Calculated properties

Compound & Space group & Case & Method & Remark & Result \\
\hline
Ca5Hg3 & I4/mcm & r2SCAN structure & PBEsol + Boltzmann transport with a constant relaxation time & the same calculation in r2SCAN missed its lab check on Hall coefficients for a constant mean free path & low-field Hall coefficient R$_0$ for H ∥ a at T = 295 K -0.210 ×10⁻¹⁰ m³/C; initial slope dρ_H/dB of the ordinary Hall resistivity at 295 K for B ∥ c (negative if electron-like) -1.80 ×10⁻¹⁰ m³/C; direction-averaged initial slope dρ_H/dB of the ordinary Hall resistivity at 295 K (negative if electron-like) -0.741 ×10⁻¹⁰ m³/C \\
antiperovskite AlCSc$_3$ & Pm$\bar{3}$m, No. 221 & r2SCAN lattice parameters and atomic positions & HSE06 + Boltzmann transport with a constant mean free path & the same calculation in r2SCAN missed its lab check; its Fermi surface is small, so slight doping could change this greatly & ordinary low-field Hall coefficient R$_H$ at 295 K (negative for electrons) -110 ×10⁻¹⁰ m³/C \\
antiperovskite CInLa$_3$ & - & r2SCAN lattice parameters and atomic positions & PBEsol + Boltzmann transport with a constant mean free path & the same calculation in r2SCAN missed its lab check & ordinary low-field Hall coefficient R$_H$ at 295 K (negative for electrons) 3.44 ×10⁻¹⁰ m³/C \\
hexagonal Lu$_6$MoSb$_2$ & P$\bar{6}$2m, No. 189 & r2SCAN lattice parameters and atomic positions & r2SCAN+SOC + Boltzmann transport with a constant mean free path & the same calculation in r2SCAN missed its lab check; without dispersion, so weakly bound layers or chains may lie too far apart; a component's sign depends on the scattering that is assumed; so anisotropic that a polycrystal's value can lie far from the mean & low-field Hall coefficient R$_0$ for H ∥ a at T = 295 K -40.7 ×10⁻¹⁰ m³/C; initial slope dρ_H/dB of the ordinary Hall resistivity at 295 K for B ∥ c (negative if electron-like) 38.3 ×10⁻¹⁰ m³/C; direction-averaged initial slope dρ_H/dB of the ordinary Hall resistivity at 295 K (negative if electron-like) -14.4 ×10⁻¹⁰ m³/C \\
orthorhombic Ge$_2$W & Pnma, No. 62 & r2SCAN-relaxed structure, b < a < c & r2SCAN + Boltzmann transport with a constant relaxation time & this method missed its lab check on Hall coefficients for a constant mean free path; a component's sign depends on the scattering that is assumed & low-field Hall coefficient R$_0$ for H ∥ a at T = 295 K -0.334 ×10⁻¹⁰ m³/C; ordinary R$_H$ (B ∥ b, B → 0, 295 K) -68.9 ×10⁻¹⁰ m³/C; initial slope dρ_H/dB of the ordinary Hall resistivity at 295 K for B ∥ c (negative if electron-like) -38.4 ×10⁻¹⁰ m³/C; direction-averaged initial slope dρ_H/dB of the ordinary Hall resistivity at 295 K (negative if electron-like) -35.9 ×10⁻¹⁰ m³/C \\
NbVP & Pnma & r2SCAN structure, axes b < a < c & PBEsol + Boltzmann transport with a constant relaxation time & the same calculation in r2SCAN missed its lab check on Hall coefficients for a constant mean free path & low-field Hall coefficient R$_0$ for H ∥ a at T = 295 K -2.98 ×10⁻¹⁰ m³/C; ordinary R$_H$ (B ∥ b, B → 0, 295 K) -2.27 ×10⁻¹⁰ m³/C; initial slope dρ_H/dB of the ordinary Hall resistivity at 295 K for B ∥ c (negative if electron-like) -1.99 ×10⁻¹⁰ m³/C; direction-averaged initial slope dρ_H/dB of the ordinary Hall resistivity at 295 K (negative if electron-like) -2.41 ×10⁻¹⁰ m³/C \\
tetragonal Ge$_3$PtSr & I4mm, No. 107 & r2SCAN lattice parameters and atomic positions & LAK + Boltzmann transport with a constant mean free path & the same calculation in r2SCAN missed its lab check & low-field Hall coefficient R$_0$ for H ∥ a at T = 295 K 0.523 ×10⁻¹⁰ m³/C; initial slope dρ_H/dB of the ordinary Hall resistivity at 295 K for B ∥ c (negative if electron-like) 4.56 ×10⁻¹⁰ m³/C; direction-averaged initial slope dρ_H/dB of the ordinary Hall resistivity at 295 K (negative if electron-like) 1.87 ×10⁻¹⁰ m³/C \\
cubic Laves phase Be$_2$Cu & - & r2SCAN lattice parameters and atomic positions & PBEsol + Boltzmann transport with a constant relaxation time & the same calculation in r2SCAN missed its lab check on Hall coefficients for a constant mean free path; the mean Hall coefficient's sign depends on the scattering that is assumed & ordinary low-field Hall coefficient R$_H$ at 295 K (negative for electrons) -0.219 ×10⁻¹⁰ m³/C \\
Cr3Si-type Nb$_3$Sb & - & r2SCAN lattice parameters and atomic positions & PBEsol + Boltzmann transport with a constant relaxation time & the same calculation in r2SCAN missed its lab check on Hall coefficients for a constant mean free path; the mean Hall coefficient's sign depends on the scattering that is assumed & ordinary low-field Hall coefficient R$_H$ at 295 K (negative for electrons) -0.195 ×10⁻¹⁰ m³/C \\
orthorhombic BaNi$_2$P$_4$ & Immm, No. 71 & r²SCAN geometry, a < b < c setting & LAK + Boltzmann transport with a constant mean free path & the same calculation in r2SCAN missed its lab check & low-field Hall coefficient R$_0$ for H ∥ a at T = 295 K 3.20 ×10⁻¹⁰ m³/C; ordinary R$_H$ (B ∥ b, B → 0, 295 K) 7.19 ×10⁻¹⁰ m³/C; initial slope dρ_H/dB of the ordinary Hall resistivity at 295 K for B ∥ c (negative if electron-like) 3.97 ×10⁻¹⁰ m³/C; direction-averaged initial slope dρ_H/dB of the ordinary Hall resistivity at 295 K (negative if electron-like) 4.79 ×10⁻¹⁰ m³/C \\
C15 ScIr2 & Fd-3m & r2SCAN structure & r2SCAN + Boltzmann transport with a constant relaxation time & this method missed its lab check on Hall coefficients for a constant mean free path; the lattice has imaginary phonons at 295 K in one or more functionals; the mean Hall coefficient's sign depends on the scattering that is assumed & ordinary low-field Hall coefficient R$_H$ at 295 K (negative for electrons) -5.47 ×10⁻¹⁰ m³/C \\
rock-salt PSc & - & - & r2SCAN + Boltzmann transport with electron-phonon scattering & this method missed its lab check on Hall coefficients for a constant mean free path; may not be converged; the functionals disagree on the Hall coefficient's sign & ordinary low-field Hall coefficient R$_H$ at 295 K (negative for electrons) -1.32 ×10⁻¹⁰ m³/C; μ$_{Hall}$ (T = 295 K, e-ph scattering only) 8.4 cm² V⁻¹ s⁻¹ \\
orthorhombic RuSiY & Pnma, No. 62 & r2SCAN-relaxed structure, b < a < c & PBEsol + Boltzmann transport with a constant relaxation time & the same calculation in r2SCAN missed its lab check on Hall coefficients for a constant mean free path; so anisotropic that a polycrystal's value can lie far from the mean & low-field Hall coefficient R$_0$ for H ∥ a at T = 295 K 1.07 ×10⁻¹⁰ m³/C; ordinary R$_H$ (B ∥ b, B → 0, 295 K) 6.70 ×10⁻¹⁰ m³/C; initial slope dρ_H/dB of the ordinary Hall resistivity at 295 K for B ∥ c (negative if electron-like) 3.60 ×10⁻¹⁰ m³/C; direction-averaged initial slope dρ_H/dB of the ordinary Hall resistivity at 295 K (negative if electron-like) 3.79 ×10⁻¹⁰ m³/C \\
tetragonal AlNi$_4$Zr$_5$ & P4/m, No. 83 & r2SCAN lattice parameters and atomic positions & PBEsol + Boltzmann transport with a constant relaxation time & the same calculation in r2SCAN missed its lab check on Hall coefficients for a constant mean free path & low-field Hall coefficient R$_0$ for H ∥ a at T = 295 K 3.58 ×10⁻¹⁰ m³/C; initial slope dρ_H/dB of the ordinary Hall resistivity at 295 K for B ∥ c (negative if electron-like) 4.64 ×10⁻¹⁰ m³/C; direction-averaged initial slope dρ_H/dB of the ordinary Hall resistivity at 295 K (negative if electron-like) 3.93 ×10⁻¹⁰ m³/C \\
Lu3Ni2Ge3 & Cmcm & r2SCAN structure, axes a < b < c & r2SCAN + Boltzmann transport with a constant relaxation time & this method missed its lab check on Hall coefficients for a constant mean free path; so anisotropic that a polycrystal's value can lie far from the mean & low-field Hall coefficient R$_0$ for H ∥ a at T = 295 K -5.79 ×10⁻¹⁰ m³/C; ordinary R$_H$ (B ∥ b, B → 0, 295 K) 5.60 ×10⁻¹⁰ m³/C; initial slope dρ_H/dB of the ordinary Hall resistivity at 295 K for B ∥ c (negative if electron-like) 11.9 ×10⁻¹⁰ m³/C; direction-averaged initial slope dρ_H/dB of the ordinary Hall resistivity at 295 K (negative if electron-like) 3.91 ×10⁻¹⁰ m³/C \\
orthorhombic Sb$_2$SrZn & Pnma, No. 62 & r2SCAN-optimized geometry with lattice parameters b < c < a & r2SCAN + Boltzmann transport with a constant mean free path & this method missed its lab check; without dispersion, so weakly bound layers or chains may lie too far apart; its Fermi surface is small, so slight doping could change this greatly & low-field Hall coefficient R$_0$ for H ∥ a at T = 295 K 512 ×10⁻¹⁰ m³/C; ordinary R$_H$ (B ∥ b, B → 0, 295 K) 251 ×10⁻¹⁰ m³/C; initial slope dρ_H/dB of the ordinary Hall resistivity at 295 K for B ∥ c (negative if electron-like) 121 ×10⁻¹⁰ m³/C; direction-averaged initial slope dρ_H/dB of the ordinary Hall resistivity at 295 K (negative if electron-like) 295 ×10⁻¹⁰ m³/C \\